We ran PET-OMat-S (machine-learned potential) on Ta2CSe (space group Imm2) (remark: without LO-TO splitting) and found that its highest zone-center phonon frequency is 533 cm⁻¹.

We ran PBEsol on MoCr2B12 (space group Immm) and found that its formation energy is -0.28 eV per atom.